DFT results

- amorphous InGaZnO4 (cooled at 270 K/ps), O atom (bonded to 3 In and 1 Ga; 2.55 Å from the defect) at interstitial H (charge -1; as a hydroxyl; nearest metals Zn at 2.3 Å, In at 2.5 Å, In at 2.6 Å, In at 2.7 Å and In at 2.9 Å): DFT-r2SCAN (remark: not checked against measurements; a learned potential made the glass; metals trap two of the electrons, and in HSE06 such forms are almost never as stable as charge +1; without the cell's charged background, about 0.2 eV higher per unit of positive charge; with the core hole its sign may differ) O 1s BE shift (initial state only) vs. mean O BE of the defect-free film 0.23 eV, change in the atom's initial-state O 1s binding energy on introducing the defect -0.22 eV
- amorphous Ga-Zn oxide (Ga:Zn = 5:1), O atom (bonded to 3 Ga; 2.66 Å from the defect) at an O vacancy holding two H (charge 0; as two H on metals; the missing O was bonded to 3 Ga; nearest metals Ga at 1.6 Å, Ga at 2.0 Å, Ga at 2.1 Å, Ga at 3.5 Å and Ga at 3.5 Å): DFT-r2SCAN (remark: not checked against measurements; a learned potential made the glass; with the core hole its sign may differ) O 1s BE shift (initial state only) vs. mean O BE of the defect-free film -0.09 eV, change in the atom's initial-state O 1s binding energy on introducing the defect -0.11 eV
- amorphous In-Ga-Zn oxide (In:Ga:Zn = 5:1:3), O atom (bonded to 3 In and 1 Ga; 3.47 Å from the defect) at interstitial H (charge +1; as a hydroxyl; nearest metals Zn at 2.3 Å, In at 2.6 Å, In at 2.7 Å, In at 2.8 Å and In at 2.9 Å): DFT-r2SCAN (remark: not checked against measurements; a learned potential made the glass; without the cell's charged background, about 0.2 eV higher per unit of positive charge; with the core hole its sign may differ) O 1s BE shift (initial state only) vs. mean O BE of the defect-free film -0.30 eV, change in the atom's initial-state O 1s binding energy on introducing the defect 0.01 eV
- amorphous In-Ga-O with In:Ga = 2:1, O atom (bonded to 2 In and 2 Ga; 3.70 Å from the defect) at interstitial H (charge +1; as a hydroxyl; nearest metals Ga at 2.4 Å, In at 2.7 Å, Ga at 2.8 Å, Ga at 3.0 Å and In at 3.2 Å): DFT-r2SCAN (remark: not checked against measurements; a learned potential made the glass; without the cell's charged background, about 0.2 eV higher per unit of positive charge; with the core hole its sign may differ) O 1s BE shift (initial state only) vs. mean O BE of the defect-free film -0.03 eV, change in the atom's initial-state O 1s binding energy on introducing the defect 0.07 eV
- non-crystalline In–Ga–Zn oxide with [In]:[Ga]:[Zn] = 2:1:1, O atom (bonded to 2 In and 1 Zn; to 3 In and 1 Zn without the defect; 3.67 Å from the defect) at interstitial H (charge -1; as a hydroxyl; nearest metals Zn at 2.5 Å, Zn at 2.6 Å, Ga at 2.7 Å, In at 2.8 Å and Ga at 3.0 Å): DFT-r2SCAN (remark: not checked against measurements; a learned potential made the glass; the structure isn't a minimum in HSE06; metals trap two of the electrons, and in HSE06 such forms are almost never as stable as charge +1; includes a lasting rearrangement of the glass; without the cell's charged background, about 0.2 eV higher per unit of positive charge; with the core hole its sign may differ) O 1s BE shift (initial state only) vs. mean O BE of the defect-free film -0.46 eV, change in the atom's initial-state O 1s binding energy on introducing the defect -0.21 eV
- amorphous Ga2O3, O atom (bonded to 3 Ga; 3.32 Å from the defect) at an O vacancy holding one H (charge -1; as H on metal; the missing O was bonded to 3 Ga; nearest metals Ga at 1.5 Å, Ga at 1.7 Å, Ga at 2.2 Å, Ga at 2.9 Å and Ga at 3.4 Å): DFT-r2SCAN (remark: not checked against measurements; a learned potential made the glass; metals trap two of the electrons, and in HSE06 such forms are almost never as stable as charge +1; includes a lasting rearrangement of the glass; without the cell's charged background, about 0.2 eV higher per unit of positive charge; with the core hole its sign may differ) O 1s BE shift (initial state only) vs. mean O BE of the defect-free film 0.27 eV, change in the atom's initial-state O 1s binding energy on introducing the defect -0.48 eV
- amorphous In-Ga-Zn oxide (In:Ga:Zn = 10:1:1), O atom (bonded to 3 In and 1 Ga; 2.96 Å from the defect) at interstitial H (charge -1; as a hydroxyl; nearest metals In at 2.6 Å, Ga at 2.6 Å, Ga at 2.8 Å, In at 2.8 Å and In at 3.1 Å): DFT-r2SCAN (remark: not checked against measurements; a learned potential made the glass; it may ionize in a larger cell; metals trap two of the electrons, and in HSE06 such forms are almost never as stable as charge +1; includes a lasting rearrangement of the glass; without the cell's charged background, about 0.2 eV higher per unit of positive charge; with the core hole its sign may differ) O 1s BE shift (initial state only) vs. mean O BE of the defect-free film 0.38 eV, change in the atom's initial-state O 1s binding energy on introducing the defect 0.07 eV
- non-crystalline In–Ga–Zn oxide with [In]:[Ga]:[Zn] = 1:3:6, O atom (neighbours Ga at 1.79 Å (which has 4 O), Zn at 1.96 Å (3 O), In at 2.14 Å (5 O); 2.43 Å from the defect) at interstitial H (charge -1; as H on metal; nearest metals Zn at 1.7 Å, In at 1.8 Å, In at 2.7 Å, Zn at 3.3 Å and In at 3.4 Å): DFT-r2SCAN (remark: not checked against measurements; a learned potential made the glass; usually not the lowest form at this charge; without the cell's charged background, about 0.2 eV higher per unit of positive charge; with the core hole its sign may differ) O 1s BE shift (initial state only) vs. mean O BE of the defect-free film -0.27 eV, change in the atom's initial-state O 1s binding energy on introducing the defect -0.94 eV
- non-crystalline In–Ga–Zn oxide with [In]:[Ga]:[Zn] = 2:1:2, O atom (bonded to 1 In and 2 Zn; 2.31 Å from the defect) at interstitial H (charge +1; as a hydroxyl; nearest metals Zn at 2.5 Å, Zn at 2.6 Å, In at 2.8 Å, Zn at 2.9 Å and Zn at 3.0 Å): DFT-r2SCAN (remark: not checked against measurements; a learned potential made the glass; without the cell's charged background, about 0.2 eV higher per unit of positive charge; with the core hole its sign may differ) O 1s BE shift (initial state only) vs. mean O BE of the defect-free film -0.12 eV, change in the atom's initial-state O 1s binding energy on introducing the defect 0.27 eV
- amorphous In-Zn-O with In:Zn = 2:1, O atom (bonded to 2 In and 1 Zn; 2.90 Å from the defect) at an O vacancy (charge 0; the missing O was bonded to 3 In and 1 Zn; nearest metals In at 1.7 Å, Zn at 1.8 Å, In at 2.2 Å, In at 3.0 Å and In at 3.3 Å): DFT-r2SCAN (remark: not checked against measurements; a learned potential made the glass; it may ionize in a larger cell; with the core hole its sign may differ) O 1s BE shift (initial state only) vs. mean O BE of the defect-free film 0.30 eV, change in the atom's initial-state O 1s binding energy on introducing the defect 0.23 eV
- amorphous In-Ga-Zn oxide (In:Ga:Zn = 3:1:1), O atom (bonded to 3 In; to 4 In without the defect; 3.29 Å from the defect) at an O vacancy holding two H (charge 0; as two H on metals; the missing O was bonded to 3 In and 1 Ga; nearest metals Ga at 1.8 Å, In at 2.3 Å, In at 2.7 Å, In at 2.7 Å and In at 3.4 Å): DFT-r2SCAN (remark: not checked against measurements; a learned potential made the glass; with the core hole its sign may differ) O 1s BE shift (initial state only) vs. mean O BE of the defect-free film -0.37 eV, change in the atom's initial-state O 1s binding energy on introducing the defect -0.35 eV
- amorphous In-Zn-O with In:Zn = 1:1, O atom (bonded to 3 In and 1 Zn; 2.95 Å from the defect) at interstitial H (charge -1; as H on metal; nearest metals In at 1.8 Å, Zn at 2.3 Å, Zn at 2.7 Å, Zn at 2.9 Å and Zn at 3.0 Å): DFT-r2SCAN (remark: not checked against measurements; a learned potential made the glass; usually not the lowest form at this charge; includes a lasting rearrangement of the glass; without the cell's charged background, about 0.2 eV higher per unit of positive charge; with the core hole its sign may differ) O 1s BE shift (initial state only) vs. mean O BE of the defect-free film -0.26 eV, change in the atom's initial-state O 1s binding energy on introducing the defect 0.04 eV
- amorphous In-Ga-Zn oxide (In:Ga:Zn = 1:1:2), O atom (bonded to 1 Ga and 3 Zn; 3.96 Å from the defect) at interstitial H (charge +1; as a hydroxyl; nearest metals Ga at 2.3 Å, Zn at 2.4 Å, Zn at 2.5 Å, Zn at 2.6 Å and In at 3.1 Å): DFT-r2SCAN (remark: not checked against measurements; a learned potential made the glass; without the cell's charged background, about 0.2 eV higher per unit of positive charge; with the core hole its sign may differ) O 1s BE shift (initial state only) vs. mean O BE of the defect-free film -0.07 eV, change in the atom's initial-state O 1s binding energy on introducing the defect 0.10 eV
- non-crystalline In–Ga–Zn oxide with [In]:[Ga]:[Zn] = 3:2:1, O atom (bonded to 3 In and 1 Zn; 3.55 Å from the defect) at interstitial H (charge -1; as a hydroxyl; nearest metals Ga at 2.4 Å, Zn at 2.6 Å, In at 2.7 Å, Ga at 2.8 Å and In at 2.9 Å): DFT-r2SCAN (remark: not checked against measurements; a learned potential made the glass; it may ionize in a larger cell; metals trap two of the electrons, and in HSE06 such forms are almost never as stable as charge +1; without the cell's charged background, about 0.2 eV higher per unit of positive charge; with the core hole its sign may differ) O 1s BE shift (initial state only) vs. mean O BE of the defect-free film 0.34 eV, change in the atom's initial-state O 1s binding energy on introducing the defect -0.11 eV
- non-crystalline In–Ga–Zn oxide with [In]:[Ga]:[Zn] = 1:3:2, O atom (bonded to 2 Ga and 1 Zn; 2.60 Å from the defect) at an O vacancy holding two H (charge 0; as two H on metals; the missing O was bonded to 1 In, 1 Ga and 2 Zn; nearest metals Zn at 1.7 Å, Ga at 1.9 Å, Zn at 2.3 Å, In at 2.4 Å and Zn at 3.5 Å): DFT-r2SCAN (remark: not checked against measurements; a learned potential made the glass; with the core hole its sign may differ) O 1s BE shift (initial state only) vs. mean O BE of the defect-free film 0.24 eV, change in the atom's initial-state O 1s binding energy on introducing the defect 0.01 eV
- glassy In2O3, O atom (bonded to 4 In; to 3 In without the defect; 2.96 Å from the defect) at an O vacancy (charge +2; the missing O was bonded to 4 In; nearest metals In at 2.1 Å, In at 2.2 Å, In at 2.3 Å, In at 2.7 Å and In at 3.5 Å): DFT-r2SCAN (remark: not checked against measurements; a learned potential made the glass; the structure isn't a minimum in HSE06; includes a lasting rearrangement of the glass; without the cell's charged background, about 0.2 eV higher per unit of positive charge; with the core hole its sign may differ) O 1s BE shift (initial state only) vs. mean O BE of the defect-free film 0.46 eV, change in the atom's initial-state O 1s binding energy on introducing the defect 0.66 eV
- amorphous Ga-Zn oxide (Ga:Zn = 1:1), O atom (bonded to 2 Ga and 1 Zn; 2.76 Å from the defect) at interstitial H (charge -1; as a hydroxyl; nearest metals Ga at 2.3 Å, Zn at 2.5 Å, Zn at 2.8 Å, Zn at 2.9 Å and Zn at 3.0 Å): DFT-r2SCAN (remark: not checked against measurements; a learned potential made the glass; metals trap two of the electrons, and in HSE06 such forms are almost never as stable as charge +1; includes a lasting rearrangement of the glass; without the cell's charged background, about 0.2 eV higher per unit of positive charge; with the core hole its sign may differ) O 1s BE shift (initial state only) vs. mean O BE of the defect-free film 0.23 eV, change in the atom's initial-state O 1s binding energy on introducing the defect 0.10 eV
- non-crystalline In–Ga–Zn oxide with [In]:[Ga]:[Zn] = 5:1:6, O atom (neighbours Zn at 1.97 Å (which has 4 O), Zn at 2.04 Å (4 O), In at 2.13 Å (4 O), In at 2.27 Å (6 O); 2.62 Å from the defect) at an O vacancy holding one H (charge +1; as H on metal; the missing O was bonded to 1 In, 1 Ga and 1 Zn; nearest metals Ga at 1.8 Å, In at 2.0 Å, Zn at 2.8 Å, In at 3.4 Å and Zn at 3.7 Å): DFT-r2SCAN (remark: not checked against measurements; a learned potential made the glass; without the cell's charged background, about 0.2 eV higher per unit of positive charge; with the core hole its sign may differ) O 1s BE shift (initial state only) vs. mean O BE of the defect-free film 0.23 eV, change in the atom's initial-state O 1s binding energy on introducing the defect 0.34 eV
- non-crystalline In–Ga–Zn oxide with [In]:[Ga]:[Zn] = 4:1:1, O atom (neighbours Ga at 1.86 Å (which has 4 O), Zn at 2.01 Å (4 O), In at 2.14 Å (5 O), In at 2.28 Å (5 O); 2.78 Å from the defect) at an O vacancy holding one H (charge +1; as H on metal; the missing O was bonded to 3 In and 1 Ga; nearest metals In at 2.2 Å, In at 2.2 Å, In at 2.3 Å, Ga at 2.4 Å and In at 3.1 Å): DFT-r2SCAN (remark: not checked against measurements; a learned potential made the glass; without the cell's charged background, about 0.2 eV higher per unit of positive charge; with the core hole its sign may differ) O 1s BE shift (initial state only) vs. mean O BE of the defect-free film 0.43 eV, change in the atom's initial-state O 1s binding energy on introducing the defect 0.45 eV
- amorphous Ga-Zn-O with Ga:Zn = 1:5, O atom (bonded to 1 Ga and 2 Zn; to 4 Zn without the defect; 2.33 Å from the defect) at an O vacancy holding two H (charge +2; as one H on metal and a hydroxyl; the missing O was bonded to 2 Ga and 1 Zn; nearest metals Ga at 1.4 Å, Zn at 1.9 Å, Ga at 2.3 Å, Zn at 3.6 Å and Zn at 3.6 Å): DFT-r2SCAN (remark: not checked against measurements; a learned potential made the glass; includes a lasting rearrangement of the glass; without the cell's charged background, about 0.2 eV higher per unit of positive charge; with the core hole its sign may differ) O 1s BE shift (initial state only) vs. mean O BE of the defect-free film -0.19 eV, change in the atom's initial-state O 1s binding energy on introducing the defect 0.04 eV
- non-crystalline In–Ga–Zn oxide with [In]:[Ga]:[Zn] = 4:2:3, O atom (of a hydroxyl; neighbours In at 2.08 Å (which has 6 O), In at 2.18 Å (5 O), Zn at 2.27 Å (5 O); H at 1.010 Å; 1.01 Å from the defect) at interstitial H (charge +1; as a hydroxyl; nearest metals Zn at 2.5 Å, Zn at 2.5 Å, In at 2.5 Å, Ga at 2.8 Å and Ga at 2.8 Å): DFT-r2SCAN (remark: not checked against measurements; a learned potential made the glass; without the cell's charged background, about 0.2 eV higher per unit of positive charge; with the core hole its sign may differ) O 1s BE shift (initial state only) vs. mean O BE of the defect-free film 0.41 eV, change in the atom's initial-state O 1s binding energy on introducing the defect 0.47 eV
- non-crystalline In–Ga–Zn oxide with [In]:[Ga]:[Zn] = 2:3:1, O atom (bonded to 1 In and 2 Ga; 2.79 Å from the defect) at an O vacancy holding one H (charge +1; as H on metal; the missing O was bonded to 2 In and 1 Ga; nearest metals Ga at 1.7 Å, In at 2.1 Å, In at 3.3 Å, In at 3.5 Å and Ga at 3.6 Å): DFT-r2SCAN (remark: not checked against measurements; a learned potential made the glass; without the cell's charged background, about 0.2 eV higher per unit of positive charge; with the core hole its sign may differ) O 1s BE shift (initial state only) vs. mean O BE of the defect-free film -0.23 eV, change in the atom's initial-state O 1s binding energy on introducing the defect 0.14 eV
- amorphous In-Ga-O with In:Ga = 3:1, O atom (bonded to 4 In; to 3 In without the defect; 3.65 Å from the defect) at interstitial H (charge -1; as a hydroxyl; nearest metals Ga at 2.5 Å, In at 2.6 Å, In at 2.9 Å, Ga at 3.0 Å and In at 3.1 Å): DFT-r2SCAN (remark: not checked against measurements; a learned potential made the glass; metals trap two of the electrons, and in HSE06 such forms are almost never as stable as charge +1; without the cell's charged background, about 0.2 eV higher per unit of positive charge; with the core hole its sign may differ) O 1s BE shift (initial state only) vs. mean O BE of the defect-free film 0.00 eV, change in the atom's initial-state O 1s binding energy on introducing the defect 0.49 eV
- non-crystalline In–Ga–Zn oxide with [In]:[Ga]:[Zn] = 3:1:2, O atom (bonded to 3 In and 1 Zn; 3.05 Å from the defect) at interstitial H (charge -1; as H on metal; nearest metals Zn at 1.7 Å, Zn at 1.7 Å, In at 3.0 Å, In at 3.2 Å and Ga at 3.3 Å): DFT-r2SCAN (remark: not checked against measurements; a learned potential made the glass; the structure isn't a minimum in HSE06; usually not the lowest form at this charge; includes a lasting rearrangement of the glass; without the cell's charged background, about 0.2 eV higher per unit of positive charge; with the core hole its sign may differ) O 1s BE shift (initial state only) vs. mean O BE of the defect-free film -0.14 eV, change in the atom's initial-state O 1s binding energy on introducing the defect -0.10 eV